Pd2Pt3Zn4 in P-3m1 was studied in r2SCAN, where its g(E_F) equals 0.24 per eV per atom.
Within r2SCAN, Y2RuAl3 in P63/mmc is found to have a g(E_F) of 0.46 per eV per atom.
Within r2SCAN, YPd4CuSn2 in R-3m is found to have a g(E_F) of 0.43 per eV per atom.
VW5Mo2 in I4/mmm was studied in r2SCAN, where its g(E_F) equals 0.43 per eV per atom.
Within r2SCAN, HfMoSi in Pnma is found to have a g(E_F) of 0.38 per eV per atom.
CoNiPd14 in Amm2 was studied in r2SCAN, where its g(E_F) equals 1.06 per eV per atom.
Sc12Co6Si in Im-3 was studied in r2SCAN, where its g(E_F) equals 0.43 per eV per atom.
Mg4Zn7 in C2/m was studied in r2SCAN, where its g(E_F) equals 0.22 per eV per atom.
LaYGe in I4/mmm was studied in r2SCAN, where its g(E_F) equals 0.60 per eV per atom.
Ti2TaZn in P4/mmm was studied in r2SCAN, where its g(E_F) equals 1.06 per eV per atom.
Within r2SCAN, ZrNiRhPt in Pmmm is found to have a g(E_F) of 0.47 per eV per atom.
Ca2NiIn2 in C2/m was studied in r2SCAN, where its g(E_F) equals 0.60 per eV per atom.
Within r2SCAN, Ca2NiGe2 in C2/m is found to have a g(E_F) of 0.44 per eV per atom.
LaMgTe2 in Amm2 was studied in r2SCAN+rVV10, where its g(E_F) equals 0.12 per eV per atom.
BaMg7Ag5 in Imm2 was studied in r2SCAN, where its g(E_F) equals 0.45 per eV per atom.
NdRuSi in P4/nmm was studied in r2SCAN, where its g(E_F) equals 0.69 per eV per atom.